First-principles data

densified non-crystalline SiO2, one Cl2 molecule, at rest in the lowest-energy site of one cell, centered 2.53 Å from the nearest atom of the pristine glass, shortest contact Cl–O 2.89 Å by r2SCAN+rVV10 (remark: the glass is a bond-switching model; for the intact gas, which may also react with the glass) => QTAIM charge of the molecule 0.01 e, molecular bond length 1.971 Å, maximum displacement d_max of any glass atom 1.06 Å, distortion energy of the glass matrix 0.16 eV, residual strain energy E_strain after removing the gas 0.09 eV